Simulation summary

MGGAC run on CsLi2CeCl6 in R-3 finished: largest local magnetic moment (spin contribution) = 1.045 μ_B
PBEsol run on cubic barium aluminum tantalate (Ba2AlTaO6) in Fm-3m, #225 finished: Debye temperature (elastic) = 525.5 K
rVV10 run on rhombohedral Ca2 Ir1 Ni1 in R3m, #160, lattice parameters set to Sr2IrNi values finished: frequency of the lowest Γ-point optical mode (negative values denote imaginary frequencies) = 116.1 cm-1
PBEsol run on CeZn2GaAl in Imm2 (remark: doubtful) finished: density of states within about 0.2 eV of the Fermi energy = 2.011 states/eV per atom
r2SCAN+D3(BJ) run on hexagonal vanadium(IV) oxide (VO2) in P6_3mc, #186 finished: total magnetic moment per atom = 0.33 μB/atom
LDA run on rhombohedral ordered Zr0.25Ti0.75S2 in R-3m, #166 (remark: without LO-TO splitting) finished: ω_max(Γ) = 378 cm-1
PET-OMat-S (machine-learned potential) run on trigonal Al1 Eu1 Ge2 In1 in P3m1, #156 finished: heat of formation = -0.35 eV atom⁻¹
HSE12 run on inverse Heusler Mn2FeGa in F-43m, #216 (remark: doubtful) finished: polycrystalline shear modulus in the Voigt-Reuss-Hill approximation = 39.52 GPa, E_Hill = 102.4 GPa, elastic stiffness coefficient c11 = 97.47 GPa, elastic stiffness coefficient c12 = 76.61 GPa, elastic stiffness coefficient c44 = 87.90 GPa, ν_VRH = 0.296
vdW-DF3-opt2 run on tetragonal ordered In0.4Al0.6P in I-4m2, #119 (remark: without LO-TO splitting) finished: ω_max(Γ) = 439 cm-1
RPA@r2SCAN run on tetragonal Co1 Mo1 Ta2 in P4/mmm, #123 finished: heat of formation = -0.12 eV atom⁻¹
PBEsol run on monoclinic As3 P1 Si2 Sr2 in C2, #5 finished: polycrystalline longitudinal elastic wave velocity v_l = 4.367 km s⁻¹, S-wave velocity of the polycrystalline material = 2.274 km s⁻¹, Debye temperature (elastic) = 262.4 K
SevenNet-0 (machine-learned potential) run on RuNiRh in I4mm finished: heat of formation = 0.04 eV atom⁻¹